When an O atom (bonded to 3 In and 1 Zn; 3.08 Å from the defect) at interstitial H (charge +1; as a hydroxyl; nearest metals Ga at 2.3 Å, Zn at 2.6 Å, In at 2.8 Å, In at 2.9 Å and In at 3.0 Å) in non-crystalline InGaZnO4 is calculated with LAK on r²SCAN geometries (remark: such values missed their lab check; a learned potential made the glass; includes a lasting rearrangement of the glass), the C_Q (e²qQ/h) of ¹⁷O is -1.52 MHz.